A two-dimensional (2D) nanosheet of hexagonal tungsten(IV) sulfide (P63/mmc) (2 layers) was studied in optB88-vdW (remark: doubtful), where its effective mass of electrons equals 0.32 m_e.
Within HSE06, a (11-20) slab of NaCrSe2 (about 8 Å thick (on the ordered crystal's own axes)) is found to have a magnetic moment per atom of 0.75 Bohr magnetons per atom.
orthorhombic PbZrS3 (Pnma) was studied in WC (remark: doubtful: it includes the strain energy of another functional's geometry), where its formation enthalpy equals -1.17 eV/atom.
Within PET-OMAD-S (machine-learned potential), orthorhombic AuGa (Pnma) is found to have a formation enthalpy of -0.25 eV/atom.
The (10-10) surface plane of trigonal Ga6AsP2Sb3 (P31m) (12.5 Å film) was studied in PBE, where its conduction band minimum below the vacuum level equals 4.06 eV.
A two-dimensional (2D) nanosheet of monoclinic ordered Sb2S2.5Se0.5 (Cm) (1 layer) was studied in PBE+D3(BJ) (remark: doubtful), where its conduction band minimum below the vacuum level equals 4.86 eV.
A Nb_Ta center (12-fold site) in orthorhombic Ta3W4Mo (Pmm2) (16.7% Nb) was studied in PBEsol, where its lattice constant a equals 5.110 Å, its length of lattice vector b equals 5.130 Å, its unit-cell parameter c equals 5.070 Å, its average distance from the impurity site to the 12 nearest atoms equals 2.857 Å and its lattice volume change on a per-atom basis equals -0.046 %.
The (100) surface plane of orthorhombic LiAgF2 (Pmn21) (9.4 Å film) was studied in LDA, where its calculated band-gap energy equals 1.02 eV.
The (100) surface of HfO2 (Pca21) (5.2 Å film) was studied in PBE (remark: doubtful: it includes the strain energy of another functional's geometry), where its specific surface energy equals 1.12 J/m^2.
Within WC, the (110) surface of Li3In (Fm-3m) (7.0 Å film) (remark: doubtful) is found to have a density of states N(E) averaged over approximately E_F ± 0.2 eV of 0.436 states/eV per atom.
Within PET-OMAD-S (machine-learned potential), orthorhombic YAl3N4 (Pmmm) is found to have a maximum zone-centre phonon frequency ω_max of the modelled cell of 776.5 cm^-1.
Within PBEsol, a neutral Cd_i center in rhombohedral CdHgSTe (R3m) (28-atom cell, from the pure elements) is found to have a formation enthalpy of 0.66 eV.
Within PBEsol, the (11-20) surface plane of rhombohedral MgRuN2 (R3m) (8.2 Å film) is found to have a conduction band minimum below the vacuum level of 3.56 eV.
A neutral V_C center in rhombohedral Hf2Ti2CN3 (R-3m) (32-atom cell) was studied in PBEsol, where its mean radial displacement of the defect's first coordination shell (positive outward) equals 0.114 Å and its maximum host-atom displacement equals 0.115 Å.
Within MACE-MPA-0+D3(BJ) (machine-learned potential), tetragonal ordered Ga0.6Al0.4Sb (I-4m2) is found to have a formation enthalpy of -0.10 eV/atom.
tetragonal ordered CdSe0.8Te0.2 (I-4m2) was studied in MACE-MPA-0 (machine-learned potential), where its formation enthalpy equals -0.60 eV/atom.